DFT results

We ran DFT-PBEsol on orthorhombic InCa3N3 (space group Cmcm, no. 63) (remark: without LO-TO splitting) and found that its top optical phonon is 580 cm-1.

We ran r²SCAN+rVV10 on trigonal Cu4PtCo (space group P-3m1, no. 164) (remark: doubtful: it includes the strain energy of another functional's geometry) and found that its energy of formation is 0.03 eV/atom.